| formula | case | functional | remark | optical effective mass of the electrons [m_e] | unscreened plasma energy [eV] |
|---|---|---|---|---|---|
| c-ZnS:Cl (F-43m) with Cl_S on 6.25% of S sites, 1.6×10²¹ cm⁻³ | periodic array of neutral dopants, at the undoped r2SCAN lattice, no spin-orbit coupling | LAK on r2SCAN geometries | the same calculation in HSE06 missed its lab check; the mass is rough, as the band is strongly mixed; the sampled k-points may miss some valleys | 0.508 | 2.08 |
| InGaZnO4:P (R3m, 11.1% substitution on the Zn site, [P] = 1.4×10²¹ cm⁻³) | crystal with Ga and Zn in separate layers, periodic array of neutral dopants, at the undoped r2SCAN lattice, site symmetry m, no spin-orbit coupling | LAK on r2SCAN geometries | the same calculation in HSE06 missed its lab check; the host is distorted throughout the cell; another form is close in energy, and other methods may prefer it | 0.515 | 1.91 |
| SnO2:I (P42/mnm, 2.08% of the O sublattice, [I] = 1.1×10²¹ cm⁻³) | periodic array of neutral dopants, at the undoped r2SCAN lattice, site symmetry m, no spin-orbit coupling | DFT-r2SCAN | the same calculation in HSE06 missed its lab check; another form is close in energy, and other methods may prefer it | 0.408 | 1.97 |
| Sb-substituted diamond (Fd-3m, Sb/(Sb+C) = 3.12%, Sb content 5.5×10²¹ cm⁻³) | periodic array of neutral dopants, at the undoped r2SCAN lattice, no spin-orbit coupling | HSE06 on r2SCAN geometries | this method missed its lab check | 0.504 | 3.89 |